Computed values

At the DD-PBE0 on r2SCAN geometries level, an extra Ni atom in silicon-rich hydrogenated amorphous silicon nitride (SiN:H) with 13% H (charge -1, Fermi level at mid-gap, mean over cells' lowest sites) (remark: not checked against measurements; the glass is a bond-switching model; charge or spin leaves the guest in some cells) shows a solution energy relative to a free Ni atom of -1.95 eV. At the collision-limit rate theory on PBE0-D3(BJ)//ωB97X-D3(BJ) level, the reaction of AlCl3 with CH3CH2OH to form Al(CH3CH2O)Cl2 and HCl in the gas phase (remark: the same calculation in ωB97M-V missed its lab check on rates; no saddle was found, and the real rate may be far lower; the pair may be trapped as a complex) shows an upper bound on log10(k$_{∞}$/cm³ molecule⁻¹ s⁻¹) at 100 °C of -12.2, an upper bound on log10(k$_{∞}$/cm³ molecule⁻¹ s⁻¹) at 200 °C of -11.8, an upper bound on log10(k$_{∞}$/cm³ molecule⁻¹ s⁻¹) at 300 °C of -11.4 and an upper bound on log10(k$_{∞}$/cm³ molecule⁻¹ s⁻¹) at 400 °C of -11.2.